Computed values

Formula; Space group; System; Method; Remark; Result; measured
ordered In0.2Al0.8P; R3m, no. 160; -; DFT (PBEsol); -; static k value 11.1; -
FeB4; Immm; -; DFT (PBEsol); -; lowest optical phonon frequency at Γ (imaginary shown as negative) 405.4 cm-1; -
Rb2AgAuTe2; P-6m2; -; N12; -; "elastic constant C44 9.76 GPa; Poisson's ratio from the Hill-averaged bulk and shear moduli 0.270; polycrystalline longitudinal elastic wave velocity vl 2.751 km s⁻¹; transverse sound velocity vt of the polycrystalline aggregate 1.545 km s⁻¹; θD from elastic constants 157.7 K"; -
GeBi2SeTe3; R3m, no. 160; -; r²SCAN+rVV10; -; ΔHf -0.22 eV per atom; -
Rh3W; Pm-3m, no. 221; -; AM05; without LO-TO splitting; highest optical phonon frequency at Γ 229 cm-1; -
NbCsO3; R3m, no. 160; -; HSE12; -; electron band mass 1.43 m0; -
ScAgCuMg; F-43m; -; BEEF-vdW; -; cell volume per atom 18.3 Å3/atom; -
LaRa2PO6; Fm-3m, no. 225; -; DFT (r2SCAN); -; "modulus of rigidity (Hill average) 72.93 GPa; isotropic Young's modulus in the Voigt–Reuss–Hill (VRH) scheme 187.8 GPa; Poisson's ratio from the Hill-averaged bulk and shear moduli 0.287; polycrystalline longitudinal elastic wave velocity vl 5.432 km s⁻¹; transverse sound velocity vt of the polycrystalline aggregate 2.967 km s⁻¹"; -
ordered ZrS1.5Te0.5; P3m1, no. 156; -; LAK; -; theoretical electronic band gap 0.00 eV; -
Ir3MoTi4; I4/mmm, no. 139; -; hybrid DFT (HSE06); -; theoretical electronic band gap 0.00 eV; -
Sc2RuPt; P4/mmm; +3% biaxial strain in the (100) plane; DFT (PBEsol); -; "E(ε) − E(0) 27.19 meV atom⁻¹; average in-plane normal stress (+ tensile, − compressive) 8.521 GPa"; -
CdZn3Cu2Ru2; Fmmm, no. 69; (001) biaxial strain, ε = +1%; SevenNet-0 (machine-learned potential); -; lowest optical phonon frequency at Γ (imaginary shown as negative) 45.99 cm-1; -
Li3Fr2I2Br3; C2/m, no. 12; -; DFT (r2SCAN); -; electron band mass 0.33 m0; -
Zn6SeTe5; Pmm2, no. 25; -; DFT (PBEsol); doubtful; static k value 11.5; -
MgSe; P4_2/mnm, no. 136; (100) biaxial strain, ε = +1.6%; r²SCAN+D3(BJ); -; "lowest optical phonon frequency at Γ (imaginary shown as negative) 33.36 cm-1; orientationally averaged electronic relative permittivity εr,∞ 4.162; isotropically averaged refractive index n(λ → ∞) 2.040"; "unstrained MgSe (phase not stated): refractive index = 2.44 (at 589 nm); unstrained MgSe (rock-salt, Fm-3m): electronic permittivity = 5.95"
Cu2KAs2; I4/mmm, no. 139; -; PET-OMat-S (machine-learned potential); without LO-TO splitting; highest optical phonon frequency at Γ 186 cm-1; -
L12 InAg3; -; [111] axis strained uniaxially by +0.5%; BEEF-vdW; doubtful: the k-mesh, or the interpolation on it, may be too coarse; lowest optical phonon frequency at Γ (imaginary shown as negative) 82.73 cm-1; -
NaKTl2Br4; Cmmm; -; AM05; doubtful; hole conductivity effective mass (directional harmonic mean) 0.365 m0; -
ordered InAs0.25Sb0.75; P3m1, no. 156; -; DFT (r2SCAN); -; cell volume per atom 33.5 Å3/atom; -
Cu2TeCl6; R-3, no. 148; -; rVV10; -; electron band mass 0.74 m0; -
In3GaGe4O14; R-3m; -; DFT (PBEsol); -; electron band mass 0.19 m0; -
BaCa2Br6; P-31m; +1.2% uniaxial strain along [0001]; DFT (r2SCAN); -; cell volume per atom 37.1 Å3/atom; -
MgSO4; I-4, no. 82; -; hybrid DFT (HSE06); doubtful: the cell may not be fully relaxed; length of lattice vector a 5.251 Å; -
SbVO4; I4_1/amd, no. 141; -; DFT (r2SCAN); doubtful; electron band mass 0.82 m0; -